r²SCAN predicts that intermetallic MgCuAl [Imma] has a stiffness coefficient c11 of 189 GPa, a stiffness coefficient c12 of 26.8 GPa, a stiffness coefficient c13 of 54.8 GPa, a stiffness coefficient c22 of 181 GPa, a stiffness coefficient c23 of 64.5 GPa and a stiffness coefficient c33 of 163 GPa.

r2SCAN+rVV10 predicts that TaP4S5Cl5 [P-1] has a stiffness coefficient c44 of 9.0 GPa, a stiffness coefficient c55 of 5.9 GPa, a stiffness coefficient c66 of 4.0 GPa, a stiffness coefficient c14 of 0.7 GPa, a stiffness coefficient c15 of 1.3 GPa and a stiffness coefficient c16 of -1.8 GPa.

r²SCAN predicts that zirconium nitride (Zr4N3) [C2/m] has a stiffness coefficient c44 of 144 GPa, a stiffness coefficient c55 of 120 GPa, a stiffness coefficient c66 of 112 GPa, a stiffness coefficient c15 of 1.6 GPa, a stiffness coefficient c25 of 13.8 GPa and a stiffness coefficient c35 of -3.0 GPa.

r²SCAN gives potassium difluoroiodate (KIO2F2) [Pca2_1] a stiffness coefficient c44 of 13.2 GPa, a stiffness coefficient c55 of 6.2 GPa and a stiffness coefficient c66 of 8.1 GPa.